Simulation summary

When tetragonal Y<sub>5</sub>AgIn<sub>4</sub> [P4/mmm, tetragonal] is calculated with LDA, the density of states within about 0.4 eV of the Fermi level is 0.736 states/eV per atom.

When Mn2Rh3Sb [P-3m1] is calculated with r2SCAN, the density of states within about 0.4 eV of the Fermi level is 0.308 states/eV per atom, the spin polarisation near the Fermi level is 42.41 % and the largest spin moment on one atom is 3.982 μB.

When cubic Ir<sub>16</sub>Al<sub>15</sub>Co [Fm-3m, cubic] is calculated with HISS, the density of states within about 0.4 eV of the Fermi level is 0.085 states/eV per atom, the spin polarisation near the Fermi level is 13.62 % and the largest spin moment on one atom is 2.444 μB.

We ran r2SCAN+D3(BJ) on the I<sub>Te</sub> defect (site 1 of 4) in trigonal HfZrTa<sub>2</sub>Te<sub>8</sub> [P-3m1, trigonal] (1 of 24 replaced) and found that its density of states within about 0.4 eV of the Fermi level is 0.450 states/eV per atom.

We ran rev-vdW-DF2 on the Y<sub>Ta</sub> defect in trigonal TaSi<sub>2</sub> (tantalum disilicide) [P3<sub>2</sub>12, trigonal] (1 of 9 replaced) and found that its density of states within about 0.4 eV of the Fermi level is 0.269 states/eV per atom.

When Mo substituting for Mn in MnGa2 [P4/mmm] (8.33% Mo) is calculated with r2SCAN, the density of states within about 0.4 eV of the Fermi level is 0.413 states/eV per atom, the spin polarisation near the Fermi level is -12.35 %, the net spin moment of the cell is 23.61 μB and the largest spin moment on one atom is 2.913 μB.

We ran r2SCAN+SOC on tetragonal La<sub>2</sub>RuNi<sub>3</sub>Si<sub>4</sub> [P-4m2, tetragonal] and found that its density of states within about 0.4 eV of the Fermi level is 0.457 states/eV per atom.

When the neutral V<sub>Au</sub> defect (next to 4 Ag and 8 Au) in tetragonal Au<sub>3</sub>Ag<sub>2</sub> [P4/m, tetragonal] (cell size N<sub>atoms</sub> = 30) is calculated with PBEsol, the density of states within about 0.4 eV of the Fermi level is 0.258 states/eV per atom.

When tetragonal CrCo<sub>2</sub>Zn<sub>2</sub> [I4/mmm, tetragonal] is calculated with LDA, the density of states within about 0.4 eV of the Fermi level is 0.763 states/eV per atom.

When the neutral Zn<sub>Ag</sub> defect in tetragonal MgAgZn<sub>2</sub> [I-4m2, tetragonal] (cell size N<sub>atoms</sub> = 32) is calculated with r2SCAN+SOC, the density of states within about 0.4 eV of the Fermi level is 0.254 states/eV per atom.

When La2SnSe5 [Pbam] is calculated with HSE06, the density of states within about 0.4 eV of the Fermi level is 0.094 states/eV per atom.

When the Zr<sub>Ti</sub> defect (next to 6 N) in rhombohedral Ti<sub>5</sub>Al<sub>2</sub>CN<sub>2</sub> [R-3m, rhombohedral] (1 of 20 replaced) is calculated with HSE06, the density of states within about 0.4 eV of the Fermi level is 0.337 states/eV per atom.